Calculated properties

Task: estimate the r2SCAN result for an O atom (bonded to 1 In and 2 Ga; 2.96 Å from the defect) at an O vacancy (charge 0; the missing O was bonded to 1 In and 2 Ga; nearest metals Ga at 1.5 Å, In at 2.1 Å, Ga at 2.1 Å, In at 3.0 Å and In at 3.5 Å) in amorphous InGaO_x (In/Ga = 2/1) (remark: such values missed their lab check; a learned potential made the glass).
Answer: ¹⁷O quadrupolar coupling constant C_Q 4.91 MHz and EFG asymmetry parameter η 0.70

Q: What does ωB97M-V/SMD//B3LYP-D4 give for the first transition state in the aqueous cleavage of the Si-O bond of Si(CH3)(OH)2-OH (a cluster model of a low-k organosilicate) by water (3 further explicit waters, in pure water, associative path; at this point: Si-O forms and 2 H transfers)?
A: The bond order (Wiberg) of the Si–O linkage to the departing fragment is 0.63, the intrinsic atomic orbital partial charge on the central silicon atom is 1.77 e, the leaving O atom charge (IAO) is -0.88 e and the Si-O WBO (bond being formed) is 0.47.

Task: estimate the rev-vdW-DF2 result for CH3C(CH2)OH adsorbed on the Pt(111) surface (remark: this method missed its lab check on binding energies).
Answer: adsorption free energy in the harmonic approximation at 200 °C and 10 Pa -0.16 eV, adsorption free energy in the harmonic approximation at 300 °C and 10 Pa 0.12 eV and adsorption free energy in the harmonic approximation at 400 °C and 10 Pa 0.39 eV

Task: estimate the r²SCAN+rVV10//rev-vdW-DF2 result for the reaction CH3CH2I* → CH2CH2I* + H* on Ir(111) precovered with 3.1 acac per nm² (1.61 nm² cell, acac: acetylacetonate) (remark: not checked against measurements; the layer rearranges into a higher form than its reference, and a lower one may exist; an adsorbed state may be short-lived; the layer rearranges into a lower form than its reference; the layer has a lower arrangement that the search missed; the search may have missed a lower arrangement of the layer).
Answer: ΔrE for separately adsorbed species -0.31 eV